Simulation summary

orthorhombic PdGe was studied in DFT (r2SCAN), where its TCR at 300 K equals 0.35 % per K, its electrical resistivity at 77 K equals 2.8 micro-ohm cm, its resistivity of a 8 nm nanowire along the most favorable of the three axes at 300 K equals 25 micro-ohm cm, its current-weighted average electron MFP ⟨ℓ⟩ at 300 K equals 11 nm, its τ_Drude (300 K) equals 12 fs and its κ_e (Wiedemann–Franz, 300 K) equals 48 W/m·K. filled β-Mn-type Mo3Pd2N was studied in DFT (r2SCAN), where its TCR at 300 K equals 0.39 % per K, its electrical resistivity at 77 K equals 14 micro-ohm cm, its resistivity of a 8 nm nanowire along the most favorable of the three axes at 300 K equals 200 micro-ohm cm, its current-weighted average electron MFP ⟨ℓ⟩ at 300 K equals 5.9 nm, its τ_Drude (300 K) equals 20 fs and its κ_e (Wiedemann–Franz, 300 K) equals 6.7 W/m·K. Nb3Se2 in I4/mmm, No. 139 was studied in DFT (r2SCAN), where its TCR at 300 K equals 0.36 % per K, its electrical resistivity at 77 K equals 4.1 micro-ohm cm, its resistivity of a 8 nm nanowire along the most favorable of the three axes at 300 K equals 32 micro-ohm cm, its current-weighted average electron MFP ⟨ℓ⟩ at 300 K equals 7.9 nm, its τ_Drude (300 K) equals 11 fs and its κ_e (Wiedemann–Franz, 300 K) equals 27 W/m·K. Within DFT (PBEsol), Nb7P4 in C2/m, No. 12 is found to have a TCR at 300 K of 0.38 % per K, an electrical resistivity at 77 K of 12 micro-ohm cm, a resistivity of a 8 nm nanowire along the most favorable of the three axes at 300 K of 97 micro-ohm cm, a current-weighted average electron MFP ⟨ℓ⟩ at 300 K of 2.5 nm, a τ_Drude (300 K) of 8.0 fs and a κ_e (Wiedemann–Franz, 300 K) of 7.8 W/m·K. YCoAl2 in Cmcm, No. 63 was studied in DFT (r2SCAN), where its TCR at 300 K equals 0.38 % per K, its electrical resistivity at 77 K equals 4.9 micro-ohm cm, its resistivity of a 8 nm nanowire along the most favorable of the three axes at 300 K equals 34 micro-ohm cm, its current-weighted average electron MFP ⟨ℓ⟩ at 300 K equals 4.0 nm, its τ_Drude (300 K) equals 10 fs and its κ_e (Wiedemann–Franz, 300 K) equals 20 W/m·K. Sr2Rh5B4 in Fmmm was studied in DFT (r2SCAN), where its TCR at 300 K equals 0.42 % per K, its electrical resistivity at 77 K equals 4.8 micro-ohm cm, its resistivity of a 8 nm nanowire along the most favorable of the three axes at 300 K equals 61 micro-ohm cm, its current-weighted average electron MFP ⟨ℓ⟩ at 300 K equals 6.4 nm, its τ_Drude (300 K) equals 9.8 fs and its κ_e (Wiedemann–Franz, 300 K) equals 16 W/m·K. Within DFT (r2SCAN), V2Mo5 in C2/m, No. 12 is found to have a TCR at 300 K of 0.39 % per K, an electrical resistivity at 77 K of 0.52 micro-ohm cm, a resistivity of a 8 nm nanowire along the most favorable of the three axes at 300 K of 15 micro-ohm cm, a current-weighted average electron MFP ⟨ℓ⟩ at 300 K of 15 nm, a τ_Drude (300 K) of 17 fs and a κ_e (Wiedemann–Franz, 300 K) of 130 W/m·K. Within DFT (PBEsol), Sc5Co4Si10 in P4/mbm, No. 127 is found to have a TCR at 300 K of 0.38 % per K, an electrical resistivity at 77 K of 9.6 micro-ohm cm, a resistivity of a 8 nm nanowire along the most favorable of the three axes at 300 K of 40 micro-ohm cm, a current-weighted average electron MFP ⟨ℓ⟩ at 300 K of 3.2 nm, a τ_Drude (300 K) of 8.1 fs and a κ_e (Wiedemann–Franz, 300 K) of 10 W/m·K. Within DFT (r2SCAN), Sc8Te in P-62m, No. 189 is found to have a TCR at 300 K of 0.36 % per K, an electrical resistivity at 77 K of 17 micro-ohm cm, a resistivity of a 8 nm nanowire along the most favorable of the three axes at 300 K of 50 micro-ohm cm, a current-weighted average electron MFP ⟨ℓ⟩ at 300 K of 2.2 nm, a τ_Drude (300 K) of 8.6 fs and a κ_e (Wiedemann–Franz, 300 K) of 7.3 W/m·K. Within DFT (r2SCAN), Sr2PdPt2 in Immm, No. 71 is found to have a TCR at 300 K of 0.34 % per K, an electrical resistivity at 77 K of 4.7 micro-ohm cm, a resistivity of a 8 nm nanowire along the most favorable of the three axes at 300 K of 35 micro-ohm cm, a current-weighted average electron MFP ⟨ℓ⟩ at 300 K of 16 nm, a τ_Drude (300 K) of 20 fs and a κ_e (Wiedemann–Franz, 300 K) of 32 W/m·K. Within PBEsol+SOC, rock-salt LaSb in Fm-3m, No. 225 is found to have a TCR at 300 K of 0.35 % per K, an electrical resistivity at 77 K of 8.0 micro-ohm cm, a current-weighted average electron MFP ⟨ℓ⟩ at 300 K of 23 nm, a τ_Drude (300 K) of 43 fs, a κ_e (Wiedemann–Franz, 300 K) of 17 W/m·K and a plasma frequency ω_p of 1.6 eV. Within DFT (r2SCAN), LaRu2Ge2 in I4/mmm, No. 139 is found to have a TCR at 300 K of 0.36 % per K, an electrical resistivity at 77 K of 3.3 micro-ohm cm, a resistivity of a 8 nm nanowire along the most favorable of the three axes at 300 K of 21 micro-ohm cm, a current-weighted average electron MFP ⟨ℓ⟩ at 300 K of 9.3 nm, a τ_Drude (300 K) of 16 fs and a κ_e (Wiedemann–Franz, 300 K) of 38 W/m·K.